[r²SCAN] zirconium nitride ZrN in Fm-3m, in shear on (111) along [1-10], other stresses relaxed: relative change in shear-plane spacing at 21% shear strain = 4.3 %, relative change in shear-plane spacing at 24.5% shear strain = 5.8 %, relative change in shear-plane spacing at 28% shear strain = 7.3 %, relative change in shear-plane spacing at 31.5% shear strain = 9.0 %
[r²SCAN] polar Pca2₁ phase of HfO2 with 6.25 cat.% Gd and compensating vacancies on 1.56% of O sites, (001) film at 0% biaxial strain, one quasi-random Hf30Gd2O63 cell, uniform polarization reversal through the tetragonal structure (remark: not checked against measurements): polarization switching barrier = 73.8 meV per formula unit, end-point energy difference of the switching path (final minus initial) at fixed dopant arrangement = 23.3 meV per formula unit, half the switched polarization along c = 47.2 μC cm⁻²
[r²SCAN] zincblende GaSb, Si replacing Sb (Si_Sb), charge -1, Td symmetry, atom: the defect's Si, with 4 Ga as neighbours: on-site force constant along the stiffest axis (all other atoms fixed) = 10.6 eV/Å², on-site force constant along the intermediate principal axis (all other atoms fixed) = 10.6 eV/Å², self-force constant along the softest principal axis with the rest of the lattice frozen = 10.6 eV/Å²
[r2SCAN+rVV10] clean Ir(111) surface, band of the Ir-O stretch of O bonded to Ir and Mo (2 modes per cell) at the reacting site before the step MoO2Cl* → MoO2* + Cl* (earlier: MoO2Cl2 dissociates at its bond to Cl), 1.0 nm² cell (remark: such values missed their lab check in r2SCAN+rVV10): harmonic vibrational frequency of the band's lowest mode = 358 1/cm, position of the band's highest-lying mode in the harmonic approximation = 391 1/cm
[r2SCAN+rVV10] initially bare tetragonal SrTiO3(001), SrO-ended, after replacing 2.5 O per nm² by 2 F each, 1.21 nm² cell: mean Bader charge of added F bonded to 2 Sr = -0.85 e, mean length of the F-Sr bonds formed by added F with Sr coordination number 2 = 2.346 Å
[r2SCAN on r2SCAN+rVV10 geometries] hydroxylated monoclinic ZrO2(-111) surface (4.5 bridging OH/nm²), O atom (bonded to C, and to Zr of the surface) of intact adsorbed tricarbonyl(1,3-cyclohexadiene)ruthenium, coverage 0.75 per nm²: Bader charge on O in the ground state = -1.20 e, Bader charge on core-ionised O, counting the hole's positive charge = -0.73 e, Bader electron gain ΔN of the adsorbate in response to core ionization (overestimates the transferred charge) = 0.09
[harmonic transition-state theory on r2SCAN+rVV10//rev-vdW-DF2] SiH2I2* dissociation into SiH2I* and I* on Si-terminated NiSi2(111) with 8.7 preadsorbed Cl atoms per nm², 1.15 nm² cell (remark: the same calculation in rev-vdW-DF2 missed its lab check on clean surfaces' barriers; the surface itself rearranges; the layer rearranges into a higher form than its reference, and a lower one may exist; an adsorbed state may be short-lived; the barrier may be too high, as the path starts above the reactants' lowest state): lg(k_rev/s⁻¹) at 300 °C, site-normalised, unit coverages = 3.0
[r2SCAN with HSE06 band edges + a polaron self-interaction correction] HfZrO4 in P21, Ba on Hf's site, an ordered alloy (remark: a charge may not be stable; such peaks were too low in GaN): photoluminescence peak energy for radiative recombination of a conduction-band electron with the defect in charge state -1 = 2.88 eV
[PBEsol (partly with r2SCAN force constants) + T-matrix and Boltzmann transport] corundum-type Ga2O3, Fe replacing Ga (Fe_Ga), charge +2, 3 unpaired electrons, no free-carrier scattering, 1e20 defects/cm³, 300 K, relaxation-time approximation (remark: the same calculation in r2SCAN missed its lab check on dopants that give free carriers; the defect's scattering is probably a little low; leaves out scattering by the defect's spin or reorientation): phonon frequency f_50 at 50% of the accumulated κph = 2.4 THz, phonon mean free path ℓ at which the normalised accumulated κ is 50% = 65 nm
[rev-vdW-DF2] amorphous InGaZnO4 slab bearing 6.9 OH per square nanometer of surface, band of the O-H stretch of OH bonded to two Zn (one mode per cell) at the reacting site after the step O-H* + O-SiH2(NHtBu)* → (O)2SiH2* + tBuNH2 (earlier: SiH2(NHtBu)2 binds at O-H and loses NHtBu as tBuNH2), 1.2 nm² cell (remark: not checked against measurements; one small patch, and a learned potential made the glass; the product may have lower forms): infrared intensity per cell for polarization perpendicular to the surface = 23 km/mol
[r2SCAN on r2SCAN+rVV10 geometries] amorphous-phase La2Si2O7, reaction Si-O + HF → Si-F + H-O of one molecule with one Si-O bond, at one 1.61 Å bond picked as typical, with the attacked Si bonded to 4 O, and the leaving O to 1 Si and 3 La at angles of 94°, 96° and 145° to the bond (remark: barely checked against measurements; a learned potential made the glass; other bonds change too; probably about 0.2 eV too low, to judge by coupled cluster on molecules; the search is unsure in glasses with a metal; includes the molecule's move from another atom, where it may react more easily; the attacked bond doesn't fully break): ΔE‡ relative to the molecule's lowest minimum beside the bond = 1.22 eV
[r2SCAN with semicore states] amorphous In-Zn mixed oxide with a molar In-to-Zn ratio of 2:1, Zn atom (bonded to 4 O at 1.89 to 2.00 Å), defect-free, quenched sample 7 (remark: such values missed their lab check; a learned potential made the glass): QCC C_Q for Zn-67 = 21.6 MHz
[HSE06] monoclinic HfO2 in P21/c, Nb–In complex (Nb_Hf–In_Hf), charge -1, spin 1/2, about C1 symmetry, nucleus: Hf with 7 O at 2.05 to 2.25 Å, 3.4 Å from the atom with the most spin: N↑ − N↓ in the atom's Voronoi cell = 0.006 electrons, d contribution to the site's PAW-sphere spin magnetisation = 0.006 electrons
[RPBE] titanium oxide TiO2 in I41/amd, anatase structure, in shear on (010) along [100], other stresses relaxed (remark: the same calculation in r2SCAN missed its lab check; in r2SCAN an instability sets in before the peak): ideal shear strength τ_max (first peak of true stress vs. strain) = 16.9 GPa
[B3LYP-D4/C-PCM with 12 explicit outer waters] Sc(H3SiO4)(OH)(H2O)4⁺ (aq), octahedral, singlet, ligand bound by 1 O, protonated at O ×3; ligand, in any protonation state: silicate: average distance between Sc and the ligand's coordinating O = 1.953 Å, average scandium–hydroxide bond distance = 2.025 Å, mean Sc–O(H2O) bond length = 2.220 Å, nHB donated to outer-shell waters = 11, number of solute–outer water hydrogen bonds with the solute as acceptor = 5
[ωB97M-V/SMD//B3LYP-D4] cleavage of Mo-O in MoO2(OH)-OMoO2OH by HOOC-COOH in water, MoO2(OH)-OMoO2OH being a cluster model of MoO3, 3 further explicit waters, etchant at 1 mol/L, a path on which the metal first binds the new group (remark: this method missed its lab check; rough, as its top isn't a saddle; the metal has fewer neighbors than in many solids, so may react far more easily than its film; the metal may hold too few waters; ωB97M-V's barriers on metals are below measured ones; forms with a further bridge, which can be much lower, were left out): gas-phase electronic energy term in the Gibbs free energy barrier ΔG‡ at 25 °C = -17.1 kJ mol⁻¹, implicit-solvent correction to the activation free energy at 25 °C = 40.1 kJ mol⁻¹, ΔZPVE term in ΔG‡ (25 °C) = 4.0 kJ mol⁻¹, ΔH‡_thermal (25 °C, excl. ZPE) = -3.6 kJ mol⁻¹, entropic contribution (−TΔS‡) to the Gibbs free energy of activation at 25 °C = 10.3 kJ mol⁻¹
[HSE06] an O vacancy with added 2 F near the interface of orthorhombic Hf0.5Zr0.5O2(100) on amorphous Al2O3, 0.7 Å into the amorphous Al2O3 from interface 1 (remark: one site in one model): total spin moment in charge state 0 = 0.00 Bohr magnetons
[rev-vdW-DF2] otherwise clean Si(111)-2×2 with adatoms, band of the Ge-H stretch of GeH bonded to three Si (one mode per cell) at the reacting site before the step Cl* + H* → HCl(g) (at an adatom and the nearest rest atom (Si-Cl and Ge-H)), 1.5 nm² cell: average interatomic distance in the bonds that stretch = 1.554 Å
[PBE0-D3(BJ)//ωB97X-D3(BJ)] gas-phase dissociation CoCp(thf) → Co(thf) + Cp, thf: tetrahydrofuran (remark: not checked against measurements): 0 K bond dissociation energy = 3.28 eV
[PBEsol on r2SCAN geometries] TiSi in Pnma, Ni migration by the vacancy mechanism, on Si's site, paired with a vacancy of Si, axes b < c < a (remark: the same calculation in r2SCAN missed its lab check; an upper bound): activation energy of diffusion at a fixed vacancy concentration = 2.67 eV
[r2SCAN on HSE06 geometries] alpha-Al2O3 in R-3c, Ni replacing Al (Ni_Al), charge -2, spin 1/2, about C1 symmetry, nucleus: O with 3 Al at 1.79 to 1.88 Å and 1 Ni at 1.97 Å, 1.97 Å from the atom with the most spin: ¹⁷O nuclear quadrupole coupling e²Qq/h = 1.70 MHz, N↑ − N↓ in the atom's Voronoi cell = 0.025 electrons
[r2SCAN on HSE06 geometries] hexagonal La2O3, vacancy–Hf complex (Vac_O–Hf_La), charge -3, spin 1, on the O site with 4 La at a mean 2.39 Å, about Cs symmetry, nucleus: La with 7 O at 2.36 to 2.79 Å, 3.69 Å from the atom with the most spin (remark: the ground state is unsure): N↑ − N↓ in the atom's Voronoi cell = 0.144 electrons
[LC-ωPBE-D3(BJ)/SMD//B3LYP-D4] cleavage of the Ge–Ge bond in the Ge cluster model GeH2(GeH3)-GeH3 by aqueous OH⁻, 4 further explicit waters, etchant at 1 mol/L, direct path with no adduct (remark: this method missed its lab check): free energy of the pre-reaction complex with respect to the isolated reactants at 25 °C = 26.5 kJ mol⁻¹, free energy of activation for step 1 (Ge-Ge bond rupture with Ge-O bond formation) relative to the separate reactants at 25 °C = 105.1 kJ mol⁻¹, Gibbs free energy of the intermediate (bond cleaved, new group on the central atom) relative to the separated reactants at 25 °C = 103.4 kJ mol⁻¹, Gibbs energy ΔG of transition state 2 (transfer of hydrogen) relative to the infinitely separated reactants at 25 °C = 117.6 kJ mol⁻¹, G_rel of the product complex (25 °C, reference: infinitely separated reactants) = 35.2 kJ mol⁻¹
[RPBE//rev-vdW-DF2] reaction Ti(N(CH3)2)2Cl2* → Ti(N(CH3)2)2Cl* + Cl* on Al-terminated γ-TiAl(110) precovered with 3.7 CH3CH(CH2)CH3 per nm², 1.37 nm² cell (remark: the surface itself rearranges; may include the slab's own magnetism; the layer rearranges into a higher form than its reference, and a lower one may exist; may include a further rebuilding of the surface; getting through the layer probably has a higher barrier; the reactant is unbound in this method, so this means little): forward barrier Ea,fwd, referenced to the adsorbed reactant = 4.44 eV